Calculated properties

DD-r2SCANH gives ordered Mg0.125Zn0.875O (R3m) a calculated widest band gap in the vicinity of the Fermi level of 3.470 eV and a calculated energy of the lowest unoccupied state relative to the highest occupied state of 3.470 eV.

PET-OMat-S (machine-learned potential) gives ordered Hf0.5Ti0.5RhSi (Pmn21) a V/N of 15 Å^3/atom.